Computed values

Calculations on P-421m BaSe3(100) on F-43m ZnTe(111)B with r2SCAN+rVV10 yield a W_sep of 0.682 J m⁻², a minimum atom–atom distance between film and substrate of 2.42 Å and an interface dipole barrier of -0.385 eV.

Calculations on Pna21 BiInO3(010) on Pn-3m Cu2O(110) with r2SCAN+rVV10 yield a W_sep of 1.34 J m⁻², a minimum atom–atom distance between film and substrate of 1.80 Å and an interface dipole barrier of -0.257 eV.